Computed values

Q: What does r2SCAN+rVV10 give for Y3SbTe6 [C2/m]?
A: The cell volume per atom is 34.6 A^3/atom.

Q: What does r2SCAN+rVV10 give for RbAsS6 [Pc] (no spin)?
A: The cell volume per atom is 27.8 A^3/atom.